Relaxed structures from a DFT study of an O vacancy near the interface of nitrided SiO2 on the polar faces of 4H-SiC

They can include metastable forms and reference structures, such as a clean host or a free molecule. Learned potentials proposed many of the starting structures, and made any amorphous part.

A reaction's end (C83H4N13O61Si122, charge +1), relaxed in r2SCAN:
283
Lattice="11.0972 0 0 -0.4268 11.089 0 -0.4669 -0.38 26.8402" pbc="T T T"
C 7.985 0.695 0.543
C 2.025 2.053 0.712
C 3.286 7.286 0.692
C 0.21 7.944 0.685
C 10.126 2.935 0.794
C 6.339 6.517 0.758
N 5.003 1.375 0.923
C 1.212 5.054 0.862
N 8.372 8.783 0.888
N 5.403 9.563 0.866
N 2.448 10.247 0.939
N 10.542 10.968 0.896
N 7.093 3.606 0.968
N 4.19 4.282 0.972
N 9.248 5.823 1.006
Si 9.727 1.131 1.308
Si 6.678 1.9 1.349
Si 5.025 7.852 1.283
Si 1.993 8.548 1.331
Si 10.044 9.285 1.293
Si 7.101 10.003 1.255
Si 1.575 0.32 1.361
Si 3.756 2.585 1.362
Si 0.761 3.328 1.423
Si 8.774 4.134 1.429
Si 5.839 4.775 1.433
Si 2.941 5.512 1.424
Si 8.047 7.074 1.406
Si 4.137 10.756 1.361
Si -0.16 6.247 1.467
C 9.68 1.132 3.213
C 6.707 1.855 3.242
C 4.99 7.772 3.2
C 1.99 8.496 3.229
C 10.123 9.237 3.209
C 7.125 10.027 3.186
C 4.139 10.732 3.25
C 1.575 0.376 3.251
C 3.71 2.59 3.259
C 0.743 3.332 3.292
C 8.828 4.086 3.298
C 5.853 4.828 3.301
C 2.879 5.563 3.294
C -0.122 6.286 3.318
C 7.977 7.056 3.281
Si 8.834 10.485 3.843
Si 6.273 0.139 3.876
Si 3.284 0.869 3.891
Si 0.297 1.603 3.883
Si 8.403 2.352 3.887
Si 5.423 3.089 3.897
Si 2.45 3.828 3.911
Si 10.544 4.559 3.92
Si 7.553 5.327 3.92
Si 4.58 6.062 3.904
Si 1.589 6.785 3.907
Si 9.687 7.537 3.904
Si 6.696 8.296 3.859
Si 3.707 9.005 3.863
Si 0.719 9.737 3.872
C 6.271 0.138 5.782
C 3.286 0.875 5.789
C 0.296 1.607 5.778
C 8.407 2.351 5.783
C 5.428 3.094 5.79
C 2.444 3.835 5.798
C 10.544 4.569 5.802
C 7.553 5.324 5.803
C 4.576 6.064 5.795
C 1.584 6.791 5.8
C 9.684 7.537 5.794
C 6.69 8.283 5.771
C 3.707 9.005 5.775
C 0.723 9.737 5.774
C 8.831 10.48 5.754
Si 1.578 0.372 6.395
Si 9.685 1.11 6.389
Si 6.702 1.86 6.412
Si 3.724 2.602 6.41
Si 0.732 3.336 6.405
Si 8.828 4.084 6.402
Si 5.847 4.825 6.418
Si 2.872 5.564 6.414
Si -0.132 6.304 6.407
Si 7.973 7.051 6.413
Si 4.99 7.785 6.415
Si 2.004 8.514 6.418
Si 10.113 9.259 6.406
Si 7.123 9.999 6.402
Si 4.137 10.73 6.41
C 1.58 0.37 8.282
C 9.684 1.107 8.273
C 6.7 1.865 8.308
C 3.728 2.608 8.296
C 0.732 3.34 8.291
C 8.821 4.09 8.28
C 5.841 4.825 8.313
C 2.873 5.566 8.301
C -0.138 6.311 8.289
C 7.974 7.048 8.312
C 4.986 7.781 8.314
C 2.001 8.515 8.323
C 10.113 9.263 8.306
C 7.121 9.997 8.303
C 4.134 10.731 8.314
Si -0.121 -0.101 8.927
Si 7.98 0.632 8.93
Si 4.991 1.37 8.94
Si 2.03 2.084 8.888
Si 10.09 2.841 8.861
Si 7.123 3.596 8.932
Si 1.159 5.098 8.89
Si 9.26 5.809 8.925
Si 6.265 6.55 8.943
Si 0.287 8.026 8.944
Si 8.405 8.775 8.935
Si 5.414 9.499 8.946
Si 4.14 4.332 8.952
Si 3.282 7.284 8.957
Si 2.425 10.24 8.953
C 10.085 2.84 10.716
C -0.113 -0.09 10.839
C 7.982 0.638 10.835
C 4.984 1.372 10.845
C 2.04 2.078 10.757
C 7.128 3.601 10.832
C 1.159 5.112 10.759
C 9.26 5.806 10.832
C 6.265 6.551 10.848
C 8.406 8.782 10.837
C 4.141 4.338 10.875
C 3.271 7.28 10.874
C 0.272 8.024 10.86
C 5.406 9.491 10.855
C 2.417 10.237 10.875
Si 0.728 3.34 11.158
Si 9.704 1.149 11.429
Si 6.692 1.877 11.443
Si 8.857 4.064 11.421
Si 7.979 7.05 11.437
Si 1.585 0.406 11.5
Si 3.699 2.608 11.473
Si 5.864 4.83 11.491
Si 2.837 5.552 11.498
Si -0.133 6.283 11.473
Si 4.978 7.76 11.5
Si 1.975 8.505 11.488
Si 10.11 9.288 11.462
Si 7.113 10.005 11.456
Si 4.133 10.733 11.472
C 0.735 3.336 12.89
C 9.722 1.176 13.334
C 6.677 1.888 13.319
C 8.898 4.043 13.334
C 7.987 7.061 13.315
C 3.683 2.626 13.395
C 5.912 4.844 13.426
C -0.149 6.263 13.44
C 4.958 7.733 13.434
C 1.95 8.502 13.388
C 10.104 9.322 13.379
C 7.106 10.014 13.352
C 4.129 10.719 13.373
C 1.587 0.436 13.514
C 2.812 5.523 13.456
Si 0.344 1.851 13.91
Si 8.402 2.358 13.919
Si 2.207 3.755 13.909
Si -0.394 4.392 13.88
Si 7.693 5.326 13.936
Si 9.662 7.596 13.932
Si 3.673 8.991 13.946
Si 8.8 10.562 13.934
Si 6.253 0.165 13.957
Si 3.335 0.901 14.032
Si 5.423 3.135 14.004
Si 6.69 8.269 13.984
Si 4.548 5.974 14.076
Si 1.537 6.752 14.078
Si 0.701 9.769 14.056
C 0.702 3.344 15.217
O 8.158 5.39 15.541
H 6.716 8.256 15.467
O 8.41 2.184 15.563
O 3.452 8.934 15.577
O 8.595 10.723 15.593
N 6.322 0.408 15.707
O 3.658 0.977 15.66
O 4.536 5.688 15.722
N 9.514 7.792 15.663
N 5.394 3.111 15.768
N 0.69 9.48 15.834
N 1.511 6.847 15.885
Si 7.947 0.751 16.2
Si 5.083 1.472 16.314
H 0.683 3.307 16.311
Si 2.08 8.472 16.294
Si 9.178 6.274 16.428
Si 10.375 8.912 16.628
Si 5.042 4.507 16.742
Si 0.448 6.168 17.092
O 6.204 5.205 17.657
O 7.964 0.876 17.777
O 8.421 6.655 17.792
O -0.117 7.723 17.78
O 2.429 8.493 17.835
O 4.959 1.529 17.934
O 3.98 3.955 17.878
O 9.686 9.698 17.866
Si 6.987 6.336 18.494
H 10.32 7.592 18.494
O 1.024 5.652 18.558
O 6.163 7.727 18.617
O 0.43 0.574 18.744
Si 4.065 2.604 18.791
O 2.592 1.979 19.019
Si 10.054 10.522 19.223
Si 7.672 0.442 19.298
O 6.124 10.351 19.348
Si 2.521 8.837 19.392
Si 1.804 0.722 19.609
O 2.201 10.412 19.555
Si 5.645 8.825 19.699
O 9.1 -0.077 19.829
O 7.469 5.802 19.932
O 4.048 8.669 19.857
O 7.426 1.801 20.131
Si 0.719 6.326 20.057
O 10.156 6.295 20.125
O 1.494 7.772 20.1
O 4.695 2.849 20.245
O -0.35 9.785 20.526
Si 8.822 5.545 20.782
O 8.979 3.924 20.898
O 6.268 8.415 21.124
O 1.354 0.882 21.169
Si 7.959 2.732 21.363
O 1.193 5.574 21.398
Si 5.175 2.639 21.773
Si 0.206 10.652 21.825
O 6.598 3.405 21.948
O 7.579 10.429 22.127
O 5.474 1.089 22.154
O 8.58 6.188 22.224
O 8.698 1.824 22.483
Si 6.601 9.201 22.487
O 10.511 -0.032 22.77
O 4.015 3.128 22.767
O 1.282 9.897 22.766
Si 8.965 0.305 22.992
Si 1.298 5.745 23.016
O 5.285 9.8 23.196
O 2.338 6.907 23.43
Si 5.282 0.232 23.517
Si 7.73 6.633 23.51
O 7.329 8.183 23.465
O 1.848 4.348 23.568
O 6.408 5.712 23.665
O -0.103 6.095 23.725
O 3.717 0.23 23.831
Si 3.208 3.648 24.06
Si 2.042 10.357 24.137
O 8.607 -0.013 24.552
O 4.587 7.313 24.663
O 6.136 0.837 24.773
O 4.216 4.675 24.797
Si 5.304 5.866 24.829
O 8.645 6.551 24.814
Si 2.991 7.518 24.776
O 2.578 9.056 24.904
O 1.505 0.128 25.099
O 2.669 2.514 25.077
Si 10.127 6.04 25.099
O -0.047 2.159 25.201
O 8.273 2.343 25.334
Si 7.598 0.845 25.51
O 9.963 4.458 25.453
Si 1.427 1.643 25.678
Si 9.732 2.898 25.816
O 2.534 6.703 26.11
O -0.276 7.132 26.114
O 6.138 5.888 26.204
H 0.79 4.68 26.612

A reaction's end (C83H4N13O61Si122, charge +1), relaxed in r2SCAN:
283
Lattice="11.0972 0 0 -0.4268 11.089 0 -0.4669 -0.38 26.8402" pbc="T T T"
C 7.987 0.699 0.549
C 2.027 2.057 0.718
C 3.288 7.286 0.698
C 0.211 7.947 0.691
C 10.13 2.938 0.8
C 6.342 6.514 0.76
N 5.007 1.377 0.926
C 1.216 5.057 0.867
N 8.376 8.785 0.89
N 5.407 9.565 0.869
N 2.451 10.249 0.944
N 10.545 10.97 0.901
N 7.096 3.607 0.974
N 4.195 4.283 0.975
N 9.252 5.824 1.008
Si 9.731 1.134 1.311
Si 5.029 7.852 1.283
Si 1.996 8.55 1.333
Si 10.048 9.288 1.297
Si 7.105 10.006 1.256
Si 1.578 0.322 1.364
Si 6.682 1.902 1.353
Si 3.759 2.587 1.364
Si 0.765 3.331 1.428
Si 8.778 4.135 1.433
Si 5.843 4.776 1.438
Si 2.946 5.513 1.428
Si 8.051 7.075 1.405
Si 4.141 10.757 1.363
Si -0.156 6.249 1.469
C 9.685 1.133 3.217
C 6.712 1.856 3.245
C 4.995 7.772 3.201
C 1.995 8.497 3.232
C 10.127 9.238 3.213
C 7.131 10.028 3.188
C 1.58 0.377 3.254
C 3.715 2.591 3.262
C 0.747 3.333 3.296
C 8.833 4.088 3.301
C 5.858 4.827 3.305
C 2.884 5.563 3.297
C -0.117 6.287 3.321
C 7.982 7.056 3.281
C 4.144 10.733 3.252
Si 8.839 10.486 3.845
Si 6.278 0.14 3.878
Si 3.289 0.869 3.892
Si 0.302 1.604 3.885
Si 8.409 2.352 3.889
Si 5.428 3.089 3.899
Si 2.455 3.828 3.913
Si 10.549 4.56 3.922
Si 7.559 5.328 3.921
Si 4.585 6.062 3.905
Si 1.593 6.786 3.908
Si 9.692 7.538 3.905
Si 6.701 8.297 3.859
Si 3.712 9.006 3.863
Si 0.724 9.738 3.873
C 6.278 0.138 5.783
C 3.293 0.874 5.789
C 0.303 1.607 5.78
C 8.414 2.351 5.785
C 5.434 3.093 5.791
C 2.45 3.834 5.8
C 10.551 4.569 5.804
C 7.56 5.325 5.805
C 4.583 6.064 5.795
C 1.591 6.791 5.801
C 9.691 7.537 5.795
C 6.697 8.283 5.771
C 3.714 9.004 5.775
C 0.73 9.737 5.775
C 8.838 10.48 5.756
Si 1.584 0.371 6.395
Si 9.692 1.11 6.39
Si 6.709 1.86 6.412
Si 3.73 2.6 6.409
Si 0.739 3.335 6.405
Si 8.836 4.084 6.403
Si 5.854 4.824 6.417
Si 2.879 5.564 6.412
Si -0.125 6.304 6.407
Si 7.981 7.051 6.413
Si 4.997 7.785 6.413
Si 2.011 8.514 6.417
Si 10.12 9.259 6.406
Si 7.131 9.999 6.402
Si 4.144 10.73 6.409
C 1.588 0.368 8.282
C 9.693 1.107 8.276
C 6.709 1.864 8.308
C 3.736 2.605 8.293
C 0.74 3.339 8.292
C 8.831 4.09 8.281
C 5.851 4.824 8.312
C 2.881 5.564 8.297
C -0.129 6.311 8.29
C 7.984 7.047 8.312
C 4.996 7.78 8.312
C 2.01 8.514 8.322
C 10.122 9.263 8.307
C 7.13 9.996 8.303
C 4.143 10.729 8.313
Si -0.113 -0.102 8.929
Si 7.989 0.631 8.93
Si 5 1.369 8.937
Si 2.038 2.082 8.886
Si 10.098 2.84 8.864
Si 7.133 3.594 8.93
Si 4.148 4.329 8.944
Si 1.167 5.096 8.887
Si 9.27 5.807 8.924
Si 6.275 6.549 8.939
Si 0.296 8.025 8.944
Si 8.415 8.775 8.935
Si 5.423 9.498 8.943
Si 3.292 7.282 8.951
Si 2.433 10.239 8.95
C 10.092 2.839 10.72
C -0.105 -0.092 10.842
C 7.991 0.637 10.835
C 4.995 1.371 10.839
C 2.048 2.074 10.755
C 7.14 3.6 10.832
C 1.169 5.109 10.756
C 9.274 5.804 10.834
C 6.279 6.548 10.844
C 8.418 8.783 10.838
C 4.151 4.332 10.862
C 3.284 7.276 10.867
C 0.285 8.024 10.862
C 5.418 9.489 10.851
C 2.427 10.235 10.871
Si 0.736 3.337 11.156
Si 9.712 1.147 11.435
Si 6.702 1.875 11.442
Si 8.866 4.065 11.426
Si 7.993 7.051 11.431
Si 1.593 0.401 11.501
Si 3.708 2.604 11.465
Si 5.869 4.825 11.476
Si 2.851 5.545 11.484
Si -0.118 6.282 11.471
Si 4.99 7.757 11.49
Si 1.991 8.502 11.484
Si 10.123 9.288 11.469
Si 7.123 10.004 11.454
Si 4.144 10.732 11.463
C 0.741 3.332 12.888
C 9.729 1.176 13.341
C 6.687 1.888 13.316
C 8.005 7.06 13.312
C 7.116 10.012 13.35
C 3.691 2.619 13.385
C 8.903 4.05 13.354
C 5.911 4.836 13.406
C 2.831 5.51 13.432
C -0.125 6.261 13.444
C 4.975 7.727 13.422
C 1.975 8.494 13.382
C 10.119 9.32 13.391
C 4.141 10.719 13.361
C 1.594 0.428 13.511
Si 0.354 1.847 13.912
Si 8.407 2.358 13.93
Si 2.218 3.748 13.9
Si -0.379 4.391 13.882
Si 7.672 5.326 13.907
Si 9.689 7.59 13.927
Si 3.697 8.993 13.931
Si 8.808 10.561 13.949
Si 6.26 0.165 13.954
Si 3.34 0.895 14.019
Si 5.427 3.129 13.997
Si 6.701 8.27 13.97
Si 4.558 5.969 14.062
Si 1.574 6.739 14.058
Si 0.724 9.756 14.068
C 0.718 3.341 15.216
H 6.727 8.241 15.457
O 3.647 0.97 15.646
O 8.4 2.193 15.574
O 8.021 5.434 15.55
O 3.512 8.945 15.566
O 8.567 10.735 15.591
N 6.311 0.41 15.7
O 4.55 5.684 15.708
N 9.531 7.799 15.669
N 5.384 3.107 15.761
N 0.751 9.433 15.831
N 1.627 6.801 15.855
Si 7.933 0.755 16.204
Si 5.068 1.466 16.306
H 0.708 3.307 16.309
Si 2.154 8.458 16.285
Si 8.881 6.453 16.417
Si 5.012 4.493 16.738
H 10.394 5.563 16.718
Si -0.602 8.814 16.716
Si 0.694 6.316 17.206
O 6.148 5.179 17.697
O -0.032 7.658 17.733
O 7.931 0.866 17.783
O 3.927 3.939 17.849
O 8.246 6.768 17.814
O 2.55 8.354 17.825
O 9.783 9.71 17.843
O 4.921 1.523 17.922
O 1.115 5.626 18.612
Si 6.854 6.335 18.567
O 5.956 7.672 18.696
Si 4.001 2.587 18.765
O 0.256 0.681 18.862
O 2.518 1.977 18.951
Si 10.003 10.486 19.249
Si 7.609 0.378 19.283
O 6.007 10.339 19.309
O 2.037 10.401 19.313
Si 2.447 8.841 19.357
Si 1.72 0.737 19.569
Si 5.523 8.841 19.747
O 8.978 -0.277 19.798
O 7.42 5.791 19.961
O 3.929 8.77 19.976
O 7.402 1.724 20.143
O 10.117 6.192 20.114
Si 0.652 6.36 20.061
O 1.407 7.814 20.081
O 4.615 2.804 20.23
O -0.375 9.811 20.57
Si 8.79 5.495 20.783
O 8.919 3.871 20.867
O 6.213 8.451 21.143
O 1.457 0.84 21.175
Si 7.905 2.692 21.356
O 1.175 5.637 21.405
Si 5.117 2.611 21.755
Si 0.219 10.671 21.845
O 6.538 3.382 21.905
O 5.434 1.068 22.158
O 8.571 6.12 22.239
O 7.604 10.407 22.166
O 8.635 1.822 22.508
Si 6.6 9.198 22.512
O 10.529 0.062 22.767
O 3.971 3.117 22.756
O 1.259 9.889 22.807
Si 8.969 0.316 23.013
Si 1.285 5.772 23.017
O 5.304 9.804 23.251
O 2.34 6.916 23.443
Si 5.275 0.233 23.54
Si 7.721 6.595 23.512
O 7.324 8.144 23.45
O 1.823 4.363 23.56
O 6.394 5.683 23.672
O -0.11 6.125 23.736
O 3.713 0.221 23.867
Si 3.178 3.652 24.05
Si 2.035 10.349 24.168
O 8.621 -0.003 24.577
O 4.589 7.306 24.682
O 6.14 0.861 24.777
O 4.194 4.67 24.788
Si 5.292 5.85 24.834
O 8.63 6.532 24.824
Si 2.993 7.516 24.791
O 2.579 9.052 24.934
O 1.499 0.121 25.128
O 2.647 2.519 25.072
Si 10.121 6.046 25.106
O -0.056 2.152 25.207
O 8.27 2.358 25.346
Si 7.601 0.858 25.518
O 9.979 4.462 25.459
Si 1.419 1.644 25.685
Si 9.733 2.904 25.822
O 2.53 6.694 26.119
O -0.286 7.141 26.121
O 6.129 5.861 26.209
H 0.794 4.683 26.617

A reaction's end (C83H4N13O61Si122, charge +1), relaxed in r2SCAN:
283
Lattice="11.0972 0 0 -0.4268 11.089 0 -0.4669 -0.38 26.8402" pbc="T T T"
C 7.986 0.696 0.545
C 2.023 2.054 0.719
C 3.283 7.284 0.699
C 0.205 7.944 0.687
C 10.126 2.935 0.799
C 6.338 6.512 0.76
N 5.003 1.373 0.925
C 1.212 5.054 0.866
N 8.373 8.781 0.889
N 5.403 9.562 0.868
N 2.447 10.245 0.944
N 10.542 10.967 0.9
N 7.092 3.604 0.973
N 4.191 4.28 0.976
N 9.248 5.82 1.008
Si 9.727 1.131 1.309
Si 6.679 1.898 1.349
Si 5.025 7.849 1.282
Si 1.991 8.547 1.333
Si 10.044 9.285 1.295
Si 7.102 10.002 1.254
Si 1.574 0.32 1.362
Si 3.756 2.584 1.363
Si 0.761 3.328 1.426
Si 8.774 4.132 1.431
Si 5.84 4.772 1.437
Si 2.942 5.51 1.427
Si 8.047 7.072 1.405
Si 4.137 10.754 1.361
Si -0.16 6.245 1.466
C 9.682 1.129 3.215
C 6.708 1.852 3.243
C 4.992 7.769 3.2
C 1.991 8.493 3.232
C 10.124 9.235 3.212
C 7.127 10.024 3.186
C 1.577 0.374 3.253
C 3.711 2.587 3.261
C 0.744 3.33 3.295
C 8.829 4.084 3.3
C 5.854 4.824 3.304
C 2.881 5.559 3.297
C -0.121 6.283 3.319
C 7.979 7.053 3.281
C 4.141 10.729 3.251
Si 8.836 10.483 3.843
Si 6.275 0.136 3.876
Si 3.286 0.865 3.89
Si 0.298 1.6 3.883
Si 8.405 2.349 3.887
Si 5.425 3.085 3.897
Si 2.453 3.824 3.912
Si 10.546 4.557 3.92
Si 7.555 5.324 3.92
Si 4.582 6.059 3.903
Si 1.59 6.782 3.906
Si 9.689 7.534 3.903
Si 6.697 8.294 3.858
Si 3.709 9.002 3.862
Si 0.72 9.734 3.872
C 6.275 0.134 5.782
C 3.29 0.87 5.789
C 0.299 1.603 5.778
C 8.411 2.346 5.784
C 5.432 3.089 5.79
C 2.448 3.83 5.799
C 10.548 4.564 5.803
C 7.557 5.32 5.804
C 4.58 6.06 5.795
C 1.588 6.787 5.8
C 9.688 7.533 5.793
C 6.694 8.279 5.771
C 3.711 9.001 5.774
C 0.726 9.732 5.774
C 8.835 10.476 5.754
Si 1.582 0.367 6.393
Si 9.689 1.106 6.387
Si 6.706 1.855 6.411
Si 3.728 2.597 6.408
Si 0.736 3.331 6.402
Si 8.832 4.079 6.4
Si 5.851 4.82 6.416
Si 2.877 5.559 6.412
Si -0.128 6.3 6.404
Si 7.977 7.047 6.411
Si 4.994 7.781 6.413
Si 2.008 8.51 6.416
Si 10.116 9.255 6.404
Si 7.128 9.995 6.4
Si 4.141 10.726 6.408
C 1.586 0.364 8.28
C 9.689 1.102 8.272
C 6.705 1.859 8.308
C 3.735 2.602 8.295
C 0.738 3.333 8.289
C 8.827 4.084 8.279
C 5.848 4.819 8.311
C 2.88 5.56 8.298
C -0.133 6.305 8.287
C 7.979 7.043 8.311
C 4.992 7.776 8.312
C 2.007 8.51 8.321
C 10.118 9.258 8.305
C 7.126 9.992 8.302
C 4.14 10.725 8.313
Si -0.115 -0.106 8.924
Si 7.986 0.627 8.928
Si 4.997 1.363 8.938
Si 2.037 2.077 8.885
Si 10.096 2.835 8.859
Si 7.129 3.589 8.93
Si 4.148 4.325 8.948
Si 1.166 5.09 8.882
Si 9.265 5.802 8.919
Si 6.271 6.543 8.939
Si 0.293 8.021 8.939
Si 8.411 8.77 8.932
Si 5.42 9.494 8.943
Si 2.431 10.235 8.95
Si 3.288 7.278 8.953
C 10.092 2.833 10.713
C 1.169 5.101 10.75
C -0.105 -0.094 10.836
C 7.989 0.632 10.833
C 4.992 1.364 10.842
C 2.049 2.069 10.754
C 7.136 3.594 10.831
C 9.267 5.798 10.829
C 6.273 6.543 10.845
C 8.414 8.776 10.838
C 4.153 4.329 10.871
C 3.279 7.273 10.871
C 0.28 8.019 10.855
C 5.413 9.484 10.852
C 2.424 10.23 10.872
Si 0.735 3.33 11.152
Si 9.71 1.143 11.428
Si 6.7 1.87 11.442
Si 8.864 4.055 11.419
Si 7.983 7.041 11.425
Si 1.593 0.398 11.499
Si 3.707 2.6 11.47
Si 5.875 4.821 11.491
Si 2.848 5.541 11.486
Si -0.12 6.272 11.453
Si 4.986 7.753 11.494
Si 1.983 8.499 11.485
Si 10.122 9.288 11.455
Si 7.118 10 11.452
Si 4.14 10.725 11.469
C 0.744 3.325 12.883
C 9.73 1.167 13.334
C 6.685 1.88 13.317
C 8.908 4.032 13.333
C 7.984 7.05 13.316
C 7.111 10.008 13.346
C 3.692 2.616 13.39
C 5.928 4.836 13.431
C 2.827 5.507 13.434
C -0.136 6.254 13.413
C 4.97 7.723 13.428
C 1.96 8.491 13.385
C 10.114 9.319 13.382
C 4.136 10.709 13.37
C 1.594 0.427 13.512
Si 9.66 7.582 13.835
Si 0.353 1.843 13.909
Si 8.409 2.347 13.922
Si 2.216 3.743 13.902
Si -0.385 4.379 13.873
Si 3.683 8.98 13.94
Si 8.803 10.557 13.938
Si 6.257 0.159 13.957
Si 3.342 0.893 14.028
Si 5.431 3.127 14.004
Si 7.712 5.309 13.955
Si 6.693 8.27 13.977
Si 4.557 5.963 14.068
Si 1.565 6.731 14.057
Si 0.724 9.764 14.079
C 0.713 3.335 15.211
O 8.22 5.383 15.548
H -0.332 7.362 15.518
H 6.768 8.248 15.462
O 8.414 2.171 15.565
N 9.773 7.692 15.645
O 3.484 8.894 15.566
O 8.574 10.705 15.588
N 6.319 0.403 15.704
O 3.658 0.971 15.654
O 4.518 5.678 15.709
N 5.395 3.106 15.765
N 1.503 6.811 15.857
N 0.758 9.48 15.859
Si 7.943 0.739 16.204
Si 5.081 1.467 16.313
H 0.696 3.309 16.303
Si 2.129 8.425 16.313
Si 9.218 6.193 16.536
Si 5.032 4.505 16.737
Si -0.57 8.906 16.8
Si 0.49 6.244 17.222
O 6.193 5.22 17.632
O 8.299 6.818 17.686
O 7.954 0.863 17.781
O 0.015 7.74 17.777
O 2.59 8.358 17.832
O 4.95 1.529 17.93
O 3.97 3.952 17.867
O 9.708 9.752 17.874
Si 6.936 6.386 18.468
O 1.074 5.632 18.621
O 6.037 7.721 18.643
O 0.32 0.658 18.836
Si 4.035 2.596 18.776
O 2.558 1.972 18.96
Si 7.628 0.428 19.297
O 6.059 10.36 19.337
Si 10.012 10.528 19.277
Si 2.499 8.826 19.367
O 2.095 10.391 19.351
Si 1.77 0.724 19.575
Si 5.584 8.845 19.73
O 9.023 -0.147 19.849
O 7.478 5.817 19.866
O 3.991 8.754 19.965
O 7.392 1.788 20.126
O 10.134 6.248 20.142
Si 0.674 6.372 20.069
O 1.462 7.811 20.107
O 4.637 2.827 20.242
O -0.368 9.815 20.573
Si 8.797 5.538 20.765
O 8.926 3.913 20.884
O 6.272 8.435 21.125
O 1.469 0.841 21.174
Si 7.912 2.73 21.358
O 1.187 5.628 21.409
Si 5.129 2.635 21.768
Si 0.229 10.676 21.848
O 6.548 3.408 21.928
O 5.443 1.09 22.16
O 8.525 6.173 22.207
O 7.611 10.41 22.17
O 8.639 1.832 22.492
Si 6.606 9.199 22.501
O 10.537 0.076 22.763
O 3.975 3.132 22.765
O 1.262 9.889 22.811
Si 8.976 0.329 23.005
Si 1.283 5.772 23.019
O 5.285 9.806 23.197
Si 5.276 0.232 23.525
Si 7.702 6.612 23.508
O 2.331 6.921 23.45
O 7.297 8.163 23.483
O 1.819 4.367 23.576
O 6.381 5.693 23.671
O -0.121 6.121 23.726
O 3.715 0.225 23.861
Si 3.177 3.658 24.059
Si 2.039 10.353 24.169
O 8.637 0.009 24.571
O 4.582 7.311 24.694
O 6.145 0.836 24.771
O 4.189 4.675 24.803
Si 5.286 5.856 24.839
O 8.623 6.526 24.81
Si 2.986 7.519 24.796
O 2.581 9.057 24.941
O 1.501 0.124 25.128
O 2.648 2.52 25.076
Si 10.114 6.045 25.097
O -0.058 2.153 25.208
O 8.263 2.359 25.346
Si 7.604 0.853 25.512
O 9.974 4.462 25.459
Si 1.417 1.645 25.685
Si 9.728 2.904 25.82
O 2.519 6.697 26.122
O -0.295 7.139 26.116
O 6.13 5.864 26.21
H 0.791 4.679 26.615
